DFT results

zinc telluride (ZnTe), +1.5% biaxial strain in the (001) plane
functional: PBEsol
B0: 49 GPa
measured: unstrained ZnTe (cubic ZnS type, F-43m): bulk modulus = 51 GPa (mean cation polyhedral modulus, equals crystal's by symmetry)

Ti₃NbN₄ (space group #123)
functional: PBEsol
B0: 309 GPa

ordered Sc₀.₅In₀.₅N (space group #129), 2 + 2 superlattice
functional: PET-OMat-S (machine-learned potential)
B0: 177 GPa

BeZnS₂ (space group #115)
functional: PBEsol
B0: 88 GPa